Simulation summary

When the (100) surface of In4SbSe3 (space group I4/mmm) (5.9 Å film) is calculated with PBEsol, the specific surface energy is 0.23 J m⁻².
When a V_S⁰ center (3-fold site) in monoclinic rubidium calcium zinc sulfide Rb2CaZn2S4 (space group C2/m, monoclinic) (36-atom supercell) is calculated with optPBE-vdW, the calculated maximum bandgap in the neighbourhood of the Fermi energy is 1.767 eV and the calculated occupied-unoccupied gap is 1.767 eV.
We ran PBEsol on a neutral Zn vacancy (site 2 of 5) in Cd5Zn5S8Se2 (space group Cm) (40-atom cell) (remark: doubtful) and found that its M_tot per cell is 0.339 μ_B and its highest spin moment of any atom is 0.077 μ_B.
We ran r²SCAN on a V_Sb⁰ center (site 2 of 4) in orthorhombic Ga8AsSb7 (space group Amm2, orthorhombic) (32-atom supercell) and found that its mean radial displacement of the defect's first coordination shell (positive outward) is -0.311 Å and its largest atomic shift in the host crystal is 0.894 Å.
We ran GAM on the (110) surface of Ti2FeCoSb2 (space group I-42d) (8.3 Å film) (remark: doubtful: it includes the strain energy of another functional's geometry) and found that its specific surface energy is 1.41 J m⁻².
When F substituting for O (2-fold site) in LiNbO3 (space group Pm) (1 in 18) is calculated with HSE06 (remark: doubtful), the M_tot per cell is 0.000 μ_B and the highest spin moment of any atom is 0.093 μ_B.
We ran HSE12s+SOC on the monoclinic Al2B2N3As(010) surface (space group Cm, monoclinic) (film thickness 5.3 Å) (remark: doubtful: this k-mesh is coarse for a metal) and found that its E_vac − E_CBM is 3.54 eV.
When a (11-20)-oriented slab of yttrium carbide Y3C (roughly 7 Å in thickness, outermost Y sites occupied by Lu) is calculated with r²SCAN, the electronic density of states near the Fermi level (within about 0.2 eV) is 0.762 states/eV per atom.